## Au$_{2}$Ni$_{2}$In$_{2}$BiSb [Pm, #6], using the Co$_{2}$Ni$_{2}$In$_{2}$BiSb cell parameters
r2SCAN meta-GGA results
mean nearest-neighbor separation: 2.539 angstrom
average nearest-neighbor distance at the 8-coordinate Au site: 2.629 angstrom

## In$_{6}$GaAs$_{7}$ [R3, #146], using the In$_{6}$GaP$_{7}$ cell parameters
r2SCAN meta-GGA results
mean nearest-neighbor separation: 2.490 angstrom
average nearest-neighbor distance at the 4-coordinate As site: 2.530 angstrom

## ordered Mg$_{2}$SI$_{1.5}$Br$_{0.5}$ [Cm, #8], using the Mg$_{4}$Se$_{2}$I$_{3}$Br cell parameters
r2SCAN+D3(BJ) results
mean nearest-neighbor separation: 2.747 angstrom
average nearest-neighbor distance at the 6-coordinate S site: 2.709 angstrom

## thortveitite-type In$_{2}$Ge$_{2}$O$_{7}$ [C2/m, #12], shear strain of +3% between the [001] and [010] directions
HSE06 hybrid DFT results
mean nearest-neighbor separation: 1.809 angstrom
minimum first-shell coordination distance d$_{min}$ of Ge: 1.721 angstrom
longest Ge bond length in the first coordination shell: 1.757 angstrom

## Sm$_{2}$CrMoO$_{8}$ [I$\bar{4}$m2, #119], uniaxially strained by +4.5% along [001], zero transverse strain
DFT (PBEsol) results
mean nearest-neighbor separation: 1.851 angstrom
minimum first-shell coordination distance d$_{min}$ of Cr: 1.702 angstrom
longest Cr bond length in the first coordination shell: 1.702 angstrom

## YScTaNbO8 [P2], +3% uniaxial strain along [100], other dimensions held
r2SCAN meta-GGA results
mean nearest-neighbor separation: 1.975 angstrom
minimum first-shell coordination distance d$_{min}$ of Y: 2.229 angstrom
longest Y bond length in the first coordination shell: 2.391 angstrom

## Ag$_{3}$AsS$_{4}$ [Pmn2$_{1}$, #31], shear strain of +6.75% between the [100] and [010] directions
HSE06 hybrid DFT results
mean nearest-neighbor separation: 2.319 angstrom
minimum first-shell coordination distance d$_{min}$ of As: 2.174 angstrom
longest As bond length in the first coordination shell: 2.193 angstrom

## cubic BaFeO$_{3}$, uniaxially strained by +2.4% along [001], zero transverse strain
r2SCAN meta-GGA results
mean nearest-neighbor separation: 2.143 angstrom
minimum first-shell coordination distance d$_{min}$ of O: 1.970 angstrom
longest O bond length in the first coordination shell: 2.018 angstrom

## LaPt2Pb2 [P4/nmm], on the lattice of LaPt2Ge2
r2SCAN meta-GGA results
mean nearest-neighbor separation: 2.652 angstrom
average first-shell bond length around the Pb site: 2.539 angstrom

## ordered Hf$_{0.75}$Ti$_{0.25}$Se$_{1.25}$Te$_{0.75}$ [P3m1, #156], uniaxially strained by +2.4% along [1$\bar{1}$00], zero transverse strain
r2SCAN+D3(BJ) results
mean nearest-neighbor separation: 2.709 angstrom
minimum first-shell coordination distance d$_{min}$ of Te: 2.812 angstrom
longest Te bond length in the first coordination shell: 2.862 angstrom

## CaLaFe$_{4}$Ge$_{4}$ [P4/mmm, #123], using the CaLaRu$_{4}$Ge$_{4}$ cell parameters
DFT (PBEsol) results
mean nearest-neighbor separation: 2.546 angstrom
average nearest-neighbor distance at the 4-coordinate Fe site: 2.364 angstrom

## ordered Ba$_{2}$SiN$_{2}$BrI$_{0.5}$Cl$_{0.5}$ [P1, #1], using the Ba$_{4}$C$_{2}$N$_{4}$Br$_{2}$ICl cell parameters
HSE06 hybrid DFT results
mean nearest-neighbor separation: 2.294 angstrom
average nearest-neighbor distance at the 2-coordinate Si site: 1.598 angstrom